Computed values

| compound | case | theory | remark | Bader charge of Si (ground state) [e] | Bader charge of Si (with the core hole, counting its charge) [e] |
|---|---|---|---|---|---|
| clean CoSi$_{2}$(111) with the surface stacking sequence Si/Co/Si | surface Si atom (bonded to 2 Co and 2 Si, and to N of the adsorbate; level with the adsorbate-free surface's top heavy atom; one of 2 alike) beside intact adsorbed NH, at a coverage of 0.91/nm² | r2SCAN on r2SCAN+rVV10 geometries | a bond of the surface opens | 0.64 | -0.14 |
| amorphous SiO$_{2}$ bearing 4.1 fluorine atoms per square nanometer | surface Si atom (bonded to 4 O, and to N of the adsorbate; 3.0 Å below the adsorbate-free surface's top heavy atom) beside intact adsorbed imidazole, at a coverage of 0.69/nm² | r2SCAN on r2SCAN+rVV10 geometries | one small patch, and a learned potential made the glass; the surface is metastable, as it has a lower form | 3.23 | 3.40 |